DFT results

Q: What does hybrid DFT (HSE06) give for the Hf(Si)-Zr(Si) associate in low quartz (O2Si) (charge +1, spin 1/2, about C1 symmetry, nucleus: O with 1 Si at 1.62 Å and 1 Zr at 1.93 Å, 2.48 Å from the atom with the most spin)?
A: The spin-up minus spin-down p occupation in the atom's PAW sphere is 0.057 electrons.

Q: What does hybrid DFT (HSE06) give for the Y(Hf)-Y(Hf) associate in monoclinic HfO2 [P2_1/c, monoclinic] (charge -1, spin 1/2, about C1 symmetry, nucleus: O with 2 Hf at 1.99 to 2.12 Å and 1 Y at 2.17 Å, 2.9 Å from the atom with the most spin) (remark: a lower, rearranged state exists)?
A: The spin-up minus spin-down p occupation in the atom's PAW sphere is 0.025 electrons.

Q: What does hybrid DFT (HSE06) give for the F(O)-Ta(Hf) associate in ordered Hf0.5Zr0.5O2 [Pc, monoclinic] (polar orthorhombic phase, Hf and Zr in alternate (001) planes, charge -1, spin 1/2, on the O site with 2 Hf and 2 Zr at a mean 2.19 Å, about C1 symmetry, nucleus: O with 2 Zr at 2.04 to 2.21 Å and 1 Hf at 2.11 Å, 3.56 Å from the atom with the most spin) (remark: this charge is never the stable one)?
A: The spin-up minus spin-down p occupation in the atom's PAW sphere is 0.009 electrons.

Task: estimate the hybrid DFT (HSE06) result for the point defect Ru(Al) in 2H-AlN (charge -2, spin 3/2, about C3v symmetry, nucleus: N with 4 Al at 1.88 to 1.90 Å, 3.35 Å from the atom with the most spin).
Answer: spin-up minus spin-down p occupation in the atom's PAW sphere 0.006 electrons

Q: What does hybrid DFT (HSE06) give for the Mg(Zr)-N(O) associate in monoclinic O2Zr (charge +2, spin 1/2, on the O site with 3 Zr at a mean 2.09 Å, about C1 symmetry, nucleus: N with 2 O at 1.31 to 1.36 Å, 1 Mg at 2.03 Å and 1 Zr at 2.63 Å, part of the defect and with the most spin)?
A: The spin-up minus spin-down p occupation in the atom's PAW sphere is 0.397 electrons.

Task: estimate the hybrid DFT (HSE06) result for the point defect Hg(Ti) in antiferrodistortive O3SrTi (charge -1, spin 1/2, about C1 symmetry, nucleus: O with 1 Ti at 1.91 Å, 1 Hg at 2.09 Å and 4 Sr at 2.56 to 3.04 Å, 2.09 Å from the atom with the most spin, mean of 2 alike) (remark: this charge is never the stable one; some of the distortion may be the host's own).
Answer: spin-up minus spin-down p occupation in the atom's PAW sphere 0.153 electrons

Q: What does hybrid DFT (HSE06) give for the P(Si)-Y(Zr) associate in zircon-type O4SiZr (charge +1, spin 1/2, about Cs symmetry, nucleus: O with 1 Si at 1.63 Å and 2 Zr at 2.15 to 2.27 Å, 2.72 Å from the atom with the most spin, mean of 2 alike)?
A: The spin-up minus spin-down p occupation in the atom's PAW sphere is 0.033 electrons.

Task: estimate the hybrid DFT (HSE06) result for the N(O)-N(O) associate in anatase O2Ti (charge -1, spin 1/2, about C1 symmetry, nucleus: N with 3 Ti at 1.87 to 1.92 Å, part of the defect, 2.7 Å from the atom with the most spin) (remark: this charge is never the stable one).
Answer: spin-up minus spin-down p occupation in the atom's PAW sphere 0.074 electrons

Task: estimate the hybrid DFT (HSE06) result for the Ca(Y)-Zr(Y) associate in bixbyite O3Y2 (charge -1, spin 1/2, on the Y site with 6 O at a mean 2.28 Å and the Y site with 6 O at a mean 2.28 Å, about C1 symmetry, nucleus: O with 1 Zr at 2.15 Å and 3 Y at 2.25 to 2.32 Å, 2.15 Å from the atom with the most spin).
Answer: spin-up minus spin-down p occupation in the atom's PAW sphere 0.014 electrons

Q: What does hybrid DFT (HSE06) give for the point defect Be(Ga) in hexagonal GaN (charge 0, spin 1/2, about C3v symmetry, nucleus: N with 4 Ga at 1.95 Å, 2.99 Å from the atom with the most spin, mean of 3 alike)?
A: The spin-up minus spin-down p occupation in the atom's PAW sphere is 0.032 electrons.

Task: estimate the hybrid DFT (HSE06) result for the point defect Mn(Zn) in B4 OZn (charge 0, spin 5/2, about C3v symmetry, nucleus: O with 3 Zn at 1.96 to 1.97 Å and 1 Mn at 2.03 Å, 2.03 Å from the atom with the most spin, mean of 3 alike).
Answer: spin-up minus spin-down p occupation in the atom's PAW sphere 0.036 electrons

Task: estimate the hybrid DFT (HSE06) result for the N(O)-Va(O) associate in periclase (MgO) (charge 0, spin 1/2, about C2v symmetry, nucleus: O with 6 Mg at 2.09 to 2.14 Å, 2.09 Å from the atom with the most spin).
Answer: spin-up minus spin-down p occupation in the atom's PAW sphere 0.015 electrons

Q: What does hybrid DFT (HSE06) give for the Ti(Hf)-H(i) associate in zircon-type HfO4Si (charge 0, spin 1/2, about C1 symmetry, nucleus: O with 1 Si at 1.61 Å, 1 Ti at 2.03 Å and 1 Hf at 2.20 Å, 2.03 Å from the atom with the most spin)?
A: The spin-up minus spin-down p occupation in the atom's PAW sphere is 0.005 electrons.

Task: estimate the hybrid DFT (HSE06) result for the As(Ge)-F(O) associate in rutile GeO2 (charge +1, spin 1/2, about Cs symmetry, nucleus: O with 2 Ge at 1.86 to 1.94 Å and 1 As at 1.94 Å, 1.94 Å from the atom with the most spin) (remark: this charge is never the stable one).
Answer: spin-up minus spin-down p occupation in the atom's PAW sphere 0.103 electrons

Q: What does hybrid DFT (HSE06) give for the Ca(Al)-N(O) associate in α-Al2O3 (charge -1, spin 1/2, about C1 symmetry, nucleus: O with 4 Al at 1.85 to 1.97 Å, 2.63 Å from the atom with the most spin)?
A: The spin-up minus spin-down p occupation in the atom's PAW sphere is 0.019 electrons.

Q: What does hybrid DFT (HSE06) give for interstitial Ir in beta-Si3N4 [P63/m] (charge -2, spin 1/2, about C3h symmetry, nucleus: N with 3 Si at 1.73 to 1.79 Å, 2.57 Å from the atom with the most spin, mean of 3 alike) (remark: this charge is never the stable one)?
A: The spin-up minus spin-down p occupation in the atom's PAW sphere is 0.046 electrons.

Q: What does hybrid DFT (HSE06) give for Ca on Ga's site next to a vacancy of O in β-Ga2O3 [C2/m] (charge +3, spin 1, on the Ga site with 4 O at a mean 1.84 Å and the O site with 3 Ga at a mean 1.91 Å, about C1 symmetry, nucleus: O with 2 Ga at 1.91 to 2.07 Å and 1 Ca at 2.37 Å, with the most spin, mean of 2 alike)?
A: The spin-up minus spin-down p occupation in the atom's PAW sphere is 0.676 electrons.

Task: estimate the hybrid DFT (HSE06) result for the Ge(La)-Si(La) associate in A-La2O3 (charge +1, spin 1/2, about C1 symmetry, nucleus: O with 1 Ge at 1.87 Å and 5 La at 2.76 to 3.01 Å, 1.87 Å from the atom with the most spin) (remark: this charge is never the stable one).
Answer: spin-up minus spin-down p occupation in the atom's PAW sphere 0.111 electrons

Task: estimate the hybrid DFT (HSE06) result for the point defect Zn(Sn) in cassiterite (O2Sn) (charge +2, spin 2, about C2v symmetry, nucleus: O with 2 Sn at 2.16 Å and 1 Zn at 2.33 Å, with the most spin, mean of 2 alike) (remark: a lower, rearranged state exists).
Answer: spin-up minus spin-down p occupation in the atom's PAW sphere 0.736 electrons

Task: estimate the hybrid DFT (HSE06) result for Hf on In's site next to Li on Zn's site in InGaZnO4 [P2/m] (Ga and Zn ordered in rows, charge +1, spin 1/2, on the In site with 6 O at a mean 2.19 Å, about C1 symmetry, nucleus: O with 2 Ga at 1.91 to 2.11 Å and 2 Zn at 1.98 to 2.02 Å, 2.67 Å from the atom with the most spin).
Answer: spin-up minus spin-down p occupation in the atom's PAW sphere 0.042 electrons